We ran PBE+U on neutral Li in an interstitial position (Li_i) in HfO4V (space group P21, monoclinic) (calculated in a cell of 24 atoms) and found that its M_tot per cell is 5 Bohr magnetons and its maximum local spin moment is 1.673 Bohr magnetons.